Formula & Space group & Case & Method & Remark & Result \\
\hline
rhombohedral nickelous oxide & No. 166 & +3% biaxial strain in the (11-20) plane & rigid-ion Morse (force field) & - & energy relative to the unstrained cell 18.74 meV/atom; mean in-plane stress, positive in tension 10.42 GPa \\
monoclinic Ge₂Bi₂SeTe₄ & No. 8 & +1% biaxial strain in the (001) plane & PBEsol & - & energy relative to the unstrained cell 1.400 meV/atom; mean in-plane stress, positive in tension 0.824 GPa \\
stannite copper zinc tin selenide & - & +3% biaxial strain in the (001) plane & PBE & - & energy relative to the unstrained cell 7.999 meV/atom \\
monoclinic Al₂Ga₆NP₇ & No. 6 & -1.6% biaxial strain in the (100) plane & MACE-MPA-0+D3(BJ) (machine-learned potential) & - & energy relative to the unstrained cell 4.969 meV/atom; mean in-plane stress, positive in tension -2.650 GPa \\
monoclinic GeC₅Si₂ & No. 8 & +2% uniaxial strain along [100] & GFN1-xTB (tight binding) & - & energy relative to the unstrained cell 5.720 meV/atom; uniaxial stress, positive in tension 9.221 GPa \\
orthorhombic AlGa₂AsSb₂ & No. 44 & +1.5% shear strain between [001] and [100] & PBE & - & energy relative to the unstrained cell 0.748 meV/atom; shear stress 0.578 GPa \\
Ge2BiSbSe5 & R3m & -1% biaxial strain in the (0001) plane & rev-vdW-DF2 & - & energy relative to the unstrained cell 1.587 meV/atom; mean in-plane stress, positive in tension -0.837 GPa \\
tetragonal indium aluminum phosphide (In₆AlP₇) & No. 119 & +4.5% biaxial strain in the (001) plane & MACE-MPA-0 (machine-learned potential) & - & energy relative to the unstrained cell 24.79 meV/atom; mean in-plane stress, positive in tension 3.330 GPa \\
orthorhombic silver aluminum antimonide (Ag₆AlSb) & No. 25 & +1% uniaxial strain along [010] & PET-OMAD-S (machine-learned potential) & - & energy relative to the unstrained cell 0.291 meV/atom; uniaxial stress, positive in tension 0.500 GPa \\
tetragonal AlIn₂P₂Sb & No. 119 & -0.75% biaxial strain in the (001) plane & r2SCAN & - & energy relative to the unstrained cell 0.892 meV/atom; mean in-plane stress, positive in tension -0.717 GPa \\
trigonal ordered Si₀.₅Ge₀.₅ & No. 164 & -1.2% biaxial strain in the (0001) plane & GFN1-xTB (tight binding) & - & energy relative to the unstrained cell 3.606 meV/atom; mean in-plane stress, positive in tension -2.118 GPa \\
cubic diindium trioxide & - & -1% biaxial strain in the (001) plane & PET-OMAD-S (machine-learned potential) & - & energy relative to the unstrained cell 1.863 meV/atom; mean in-plane stress, positive in tension -2.352 GPa \\
monoclinic GaIn₃Te₂Se₂ & No. 8 & -1.5% uniaxial strain along [100] & PET-MAD-S 1.6+D3(BJ) (machine-learned potential) & - & energy relative to the unstrained cell 0.578 meV/atom; uniaxial stress, positive in tension -0.430 GPa \\
α-tellurium(IV) oxide & - & +0.8% biaxial strain in the (001) plane & PET-OMat-S (machine-learned potential) & - & energy relative to the unstrained cell 0.431 meV/atom; mean in-plane stress, positive in tension 0.527 GPa \\
tetragonal Ti₂CN & No. 123 & +3% biaxial strain in the (001) plane & PW91 & doubtful: it includes the strain energy of another functional's geometry & energy relative to the unstrained cell 11.05 meV/atom \\
GeSi11C2 & R3m & +2.4% biaxial strain in the (0001) plane, other dimensions held & PET-OMat-S (machine-learned potential) & - & energy relative to the unstrained cell 12.98 meV/atom; mean in-plane stress, positive in tension 4.697 GPa \\
orthorhombic Ga₃PAs₂ & No. 25 & +3% biaxial strain in the (100) plane, other dimensions held & GFN1-xTB (tight binding) & - & energy relative to the unstrained cell 17.76 meV/atom; mean in-plane stress, positive in tension 3.774 GPa \\
tetragonal strontium lanthanum gallate & No. 107 & -1.5% biaxial strain in the (110) plane & PET-OMat-S+D3(BJ) (machine-learned potential) & - & energy relative to the unstrained cell 5.251 meV/atom; mean in-plane stress, positive in tension -4.325 GPa \\
monoclinic magnesium zinc cadmium oxide (Mg₂Zn₃CdO₆) & No. 8 & +3% uniaxial strain along [010], other dimensions held & SevenNet-0+D3(BJ) (machine-learned potential) & - & energy relative to the unstrained cell 6.098 meV/atom; uniaxial stress, positive in tension 5.031 GPa \\
C49 TiSi2 & Cmcm & +3% shear strain between [100] and [010] & PET-MAD-S 1.6 (machine-learned potential) & - & energy relative to the unstrained cell 4.535 meV/atom; shear stress 3.388 GPa \\
tetragonal Mg₂GeZnS₄ & No. 99 & +1.5% shear strain between [100] and [001] & PET-OMAD-S (machine-learned potential) & - & energy relative to the unstrained cell 0.505 meV/atom; shear stress 0.616 GPa \\
monoclinic ordered Ga₀.₇₅Al₀.₂₅As & No. 8 & +0.5% biaxial strain in the (001) plane & GFN1-xTB (tight binding) & - & energy relative to the unstrained cell 0.352 meV/atom; mean in-plane stress, positive in tension 0.449 GPa \\
rhombohedral YLiPCl & No. 160 & +1.5% biaxial strain in the (0001) plane & PET-MAD-S 1.6+D3(BJ) (machine-learned potential) & - & energy relative to the unstrained cell 3.317 meV/atom; mean in-plane stress, positive in tension 1.570 GPa \\
orthorhombic iron monoboride & No. 62 & +1% uniaxial strain along [001], other dimensions held & MACE-MPA-0 (machine-learned potential) & - & energy relative to the unstrained cell 1.118 meV/atom; uniaxial stress, positive in tension 4.520 GPa \\
TaNb3Se8 & P2/m & -0.75% uniaxial strain along [100] & MACE-MPA-0 (machine-learned potential) & - & energy relative to the unstrained cell 0.206 meV/atom; uniaxial stress, positive in tension -0.412 GPa \\
Mg5ZnO6 & C2/m & +3% shear strain between [001] and [010] & PBEsol+U & - & energy relative to the unstrained cell 2.397 meV/atom; shear stress 2.753 GPa \\
orthorhombic CsO₃Cl & No. 31 & +1.5% biaxial strain in the (100) plane & LDA & - & energy relative to the unstrained cell 1.242 meV/atom; mean in-plane stress, positive in tension 0.737 GPa \\
monoclinic ordered MgSe₀.₂₅Te₀.₇₅ & No. 8 & +3% biaxial strain in the (001) plane & PET-OMAD-S (machine-learned potential) & - & energy relative to the unstrained cell 7.905 meV/atom; mean in-plane stress, positive in tension 1.330 GPa \\
In3GaN4 & P3m1 & +3.6% biaxial strain in the (10-10) plane, other dimensions held & PBEsol & - & energy relative to the unstrained cell 35.44 meV/atom; mean in-plane stress, positive in tension 10.29 GPa \\
trigonal platinum dibismuthide & No. 157 & +1.2% biaxial strain in the (0001) plane & PET-MAD-S 1.6 (machine-learned potential) & - & energy relative to the unstrained cell 1.489 meV/atom; mean in-plane stress, positive in tension 0.693 GPa \\
tetragonal yttrium orthotantalate & No. 119 & +2.4% biaxial strain in the (001) plane, other dimensions held & MACE-MPA-0+D3(BJ) (machine-learned potential) & - & energy relative to the unstrained cell 19.98 meV/atom; mean in-plane stress, positive in tension 8.437 GPa \\
orthorhombic tungsten cobalt silicide (WCoSi) & No. 38 & -0.8% uniaxial strain along [010] & PET-OMAD-S (machine-learned potential) & - & energy relative to the unstrained cell 0.860 meV/atom; uniaxial stress, positive in tension -2.886 GPa \\